With HSE06 hybrid DFT, we obtain for Bi₆Cu₃S₁₀I (Pnma) a theoretical lowest direct bandgap of 1.42 eV.